First-principles data

Formula	Symmetry	Theory	Computed min. direct gap [eV]
BeMoO₄	No. 82	HSE	5.70